DFT results

Formula	System	Functional	Remark	Result
amorphous MoO3 with 4.1 OH/nm² (model of the native oxide on Mo)	reaction RuO4 → RuO4 (which only trades O with the surface, and is left with no bond to it), 1.46 nm² supercell, gas pressure 10 Pa	transition-state theory on ωB97M-V//r2SCAN+rVV10	r2SCAN+rVV10 missed its lab check on sticking probabilities; an upper limit; from a constrained structure, not a true saddle; one patch of a glass that a learned potential made; with estimated vibrations	Arrhenius activation energy Ea with the adsorbed state as initial state, T = 250 °C 1.49 eV; decadic logarithm of the rate coefficient in s⁻¹ for reaction out of the adsorbed state at 250 °C -1.2; log10 of the forward turnover frequency in s⁻¹ at 250 °C, neglecting the reverse reaction -8.6
amorphous InGaZnO_x (In/Ga/Zn molar ratio 2/2/1)	O atom (bonded to 1 In, 1 Ga and 1 Zn at 1.83 to 2.09 Å), defect-free, melt-quenched sample 3	r2SCAN with semicore states	such values missed their lab check; a learned potential made the glass	¹⁷O C_Q 5.73 MHz
fluorinated anatase TiO2(001), with 4.7 terminal F per nm²	etch step HCl(g) → Cl (on 1 Ti) + H (on 1 O) (HCl splitting its H-Cl bond, starting over Ti and O), 1.28 nm² cell	r2SCAN+rVV10	-	change in zero-point energy from the adsorbed state to the transition state -0.06 eV; zero-point energy correction to the transition-state energy, relative to the separated reactants -0.01 eV; zero-point vibrational energy correction to the adsorption energy before reaction 0.05 eV; ZPVE correction to ΔE_rxn (product relative to separated reactants) 0.11 eV
hydrogenated amorphous SiCN with 39 atomic percent hydrogen (simulated as Si36N22C28H54)	reaction Si-N + H2O → Si-OH + H-N of one molecule with one Si-N bond, at one representative 1.72 Å Si–N bond, attacked Si coordinated by 3 N and 1 C, leaving N by 1 H and 2 Si at 118° and 128° to that bond	PBE0-D3(BJ) on r2SCAN+rVV10 geometries	the glass is a bond-switching model; leaves out any barrier to the bond's final parting	calculated Γ-point band gap of the cell at the transition state 5.26 eV
cleavage of iodine from surface-bound AlI3, with AlI2 and I both staying adsorbed, on θ-CuAl2(001) terminated by aluminum	-	harmonic transition-state theory on optB88-vdW//rev-vdW-DF2	the same calculation in rev-vdW-DF2 missed its lab check on barriers; an earlier saddle may be higher; no saddle was found on the path	log10 of the forward rate constant in s⁻¹ at 200 °C 12.2; log10 of the forward rate constant in s⁻¹ at 300 °C 12.5; log10 of the forward rate constant in s⁻¹ at 400 °C 12.8; log₁₀(k_−1/s⁻¹), reverse step, per site with θ = 1 for each reacting adsorbate, T = 300 °C 11.5; log10 of the fraction of gas-phase collisions with the surface that lead to reaction at 300 °C 0.0
gaseous CrBr⁻	septet, anion of: chromium monobromide	B2GP-PLYP-D3(BJ)//ωB97X-D3(BJ)	the quintet is spin-contaminated, so the true gap may differ much; a ground state's spin is unsure	septet → quintet electronic energy change ΔEel 0.20 eV
H⁻ + AlH2·THF channel in gas-phase DEA to the adduct AlH3·THF	thf: tetrahydrofuran	B2GP-PLYP-D3(BJ)//ωB97X-D3(BJ)	not checked against measurements	0 K thermochemical threshold energy 3.13 eV
CF3C(O)CCOH* → CF3C(O)CCO* + H* on Ir(211)	-	harmonic transition-state theory on RPBE//rev-vdW-DF2	-	log10 of the forward rate constant in s⁻¹ at 200 °C 8.1; log10 of the forward rate constant in s⁻¹ at 300 °C 9.0; log10 of the forward rate constant in s⁻¹ at 400 °C 9.7; log₁₀(k_−1/s⁻¹), reverse step, per site with θ = 1 for each reacting adsorbate, T = 300 °C 2.8; log10 of the fraction of gas-phase collisions with the surface that lead to reaction at 300 °C 0.0